Q: What does r²SCAN+rVV10 give for Sn$_6$PTe$_3$Se$_2$ (C2/m)?
A: The reflectance (450 nm) is 68 %, the reflectance (550 nm) is 71 %, the reflectance (633 nm) is 72 % and the reflectance (650 nm) is 72 %.

Q: What does DFT-r2SCAN give for Hf$_4$CuGa$_3$ (Pmm2)?
A: The width of hyperbolic range is 0.00 eV and the mean interband ε2 from 800 to 2500 nm is 31.